Task: estimate the HSE06 (partly with r2SCAN force constants) + T-matrix and Boltzmann transport result for calcium at the carbon position in 3C-SiC (charge state +3, 1 unpaired electron, off-center Ca, free-carrier scattering neglected, defect concentration 1×10²⁰ cm⁻³) (remark: the same calculation in r2SCAN missed its lab check on dopants that give free carriers; the defect's scattering is probably a little low; leaves out scattering by the defect's spin or reorientation; may not be converged in the phonon mesh; from a small supercell, whose images affect the defect strongly).
Answer: phonon heat conductivity at a temperature of 200 K 206 W/m·K, phonon heat conductivity at a temperature of 400 K 137 W/m·K and phonon heat conductivity at a temperature of 600 K 106 W/m·K